Within DFT (r2SCAN), Gd2Au in Pnma is found to have a nearest neighbours (Gd–Au) of 2.94 Å.
Within DFT (r2SCAN), tetragonal Rh4ZnSi2 in P4/mmm is found to have a nearest neighbours (Rh–Si) of 2.46 Å and a nearest neighbours (Rh–Zn) of 2.51 Å.
Within r2SCAN+U, triclinic KSn2MoF8 in P-1 is found to have a nearest neighbours (Mo–F) of 2.06 Å, a nearest neighbours (Sn–F) of 2.06 Å and a nearest neighbours (K–F) of 2.66 Å.
Sc4SnN3 in P63/mmc was studied in DFT (r2SCAN), where its nearest neighbours (Sc–N) equals 2.17 Å and its nearest neighbours (Sc–Sn) equals 3.08 Å.